{"compound": "Sc3SiSe", "system": "(100) film, about 15 Å thick (on the ordered crystal's own axes), with Fe for the outermost Sc", "method": "PBEsol", "avg. NN distance r_NN [Å]": 2.556, "distance between the outermost atomic planes [Å]": 12.86, "distance from a substituted site to the nearest host atom in the film [Å]": 2.297}
{"compound": "SrCuGe", "space_group": "P213", "system": "(001) surface, 6.5 Å film", "method": "PBEsol", "avg. NN distance r_NN [Å]": 2.513, "film thickness measured between the outermost atomic centers [Å]": 4.846, "minimum distance between any two atoms [Å]": 2.272}
{"compound": "GaSnBi(110) slab", "space_group": "I4mm, No. 107", "system": "12.2 Å thick film", "method": "r2SCAN", "avg. NN distance r_NN [Å]": 2.958, "film thickness measured between the outermost atomic centers [Å]": 9.888, "minimum distance between any two atoms [Å]": 2.780}
{"compound": "CoCu3(11-20) slab", "space_group": "P-6m2, No. 187", "system": "6.2 Å thick film", "method": "PBEsol", "avg. NN distance r_NN [Å]": 2.399, "film thickness measured between the outermost atomic centers [Å]": 4.913, "minimum distance between any two atoms [Å]": 2.249}
{"compound": "TaWCo4(10-10) slab", "space_group": "P-3m1, No. 164", "system": "4.0 Å thick film", "method": "PBEsol", "avg. NN distance r_NN [Å]": 2.362, "film thickness measured between the outermost atomic centers [Å]": 2.726, "minimum distance between any two atoms [Å]": 2.276}
{"compound": "Ru3RhPt2(11-20) slab", "space_group": "P3m1, No. 156", "system": "8.1 Å thick film", "method": "r2SCAN", "avg. NN distance r_NN [Å]": 2.575, "film thickness measured between the outermost atomic centers [Å]": 6.716, "minimum distance between any two atoms [Å]": 2.517}
{"compound": "CoPtPdNi(100) slab", "space_group": "I-4m2, No. 119", "system": "3.8 Å thick film", "method": "PBEsol", "avg. NN distance r_NN [Å]": 2.465, "film thickness measured between the outermost atomic centers [Å]": 2.243, "minimum distance between any two atoms [Å]": 2.429}
{"compound": "BaPdZn2(11-20) slab", "space_group": "R3m, No. 160", "system": "8.8 Å thick film", "method": "r2SCAN", "avg. NN distance r_NN [Å]": 2.695, "film thickness measured between the outermost atomic centers [Å]": 7.252, "minimum distance between any two atoms [Å]": 2.496}
{"compound": "Sc3Rh2Al(110) slab", "space_group": "P4/mmm, No. 123", "system": "4.6 Å thick film", "method": "r2SCAN", "avg. NN distance r_NN [Å]": 2.656, "film thickness measured between the outermost atomic centers [Å]": 2.462, "minimum distance between any two atoms [Å]": 2.600}
{"compound": "ordered Mg0.5Hg0.5Te(100) slab", "space_group": "Pmn21, No. 31", "system": "9.2 Å thick film", "method": "HSE06", "avg. NN distance r_NN [Å]": 2.758, "film thickness measured between the outermost atomic centers [Å]": 7.460, "minimum distance between any two atoms [Å]": 2.741}
{"compound": "RhCoAl2(110) slab", "space_group": "Fm-3m, No. 225", "system": "8.2 Å thick film", "method": "r2SCAN", "avg. NN distance r_NN [Å]": 2.466, "film thickness measured between the outermost atomic centers [Å]": 6.304, "minimum distance between any two atoms [Å]": 2.415}
{"compound": "ScBiO3(001) slab", "space_group": "Pnma, No. 62", "system": "11.1 Å thick film", "method": "HSE06", "avg. NN distance r_NN [Å]": 2.074, "film thickness measured between the outermost atomic centers [Å]": 9.940, "minimum distance between any two atoms [Å]": 1.971}